Simulation summary

Calculations on the band of the symmetric Si-Cl stretch of Cl bonded to Si (mixed with the Si-Si stretch of SiH bonded to two Cl and Si; one mode per cell) at the reacting site after the step SiH2Cl2(g) → SiHCl2* + H* (at two neighbouring top atoms (bare Si and bare Si)) on otherwise H-covered Si(111) (1.2 nm² cell) with r2SCAN+rVV10 (remark: the product may have lower forms) yield a ν̃_harm of 538 1/cm and a vibrational wavenumber in the harmonic approximation with hydrogen exchanged for deuterium of 515 1/cm.
Calculations on B_Si in alpha-quartz silica (charge -1, C2 symmetry, local vibrational mode: the 2nd highest of 2, in a phonon gap) with r2SCAN (remark: its lab check passed, but had no case like this; may lie within the host's longitudinal optical band) yield a ν_harm of 889 1/cm and a harmonic wavenumber ν̃ after ¹¹B → ¹⁰B isotope substitution of the defect boron atom of 918 1/cm.